Ir thermal ALD (Ir(EtCp)(CHD)/purge/H2/purge) on Ir(211), doses: 10 Pa for 2 s then 100 Pa for 10 s, with 5 s purges, chd: 1,3-cyclohexadiene by a mean-field microkinetic model on r2SCAN+rVV10//rev-vdW-DF2 (worse than guessing on published processes) (remark: this model missed its lab check; every site acts as a step edge in the model; the precursor already loosens a ligand as it lands; the model has no sink for the precursor's carbon, so any that stays limits growth) → minimum temperature of the ALD window, scanned from 50 to 400 °C 50 °C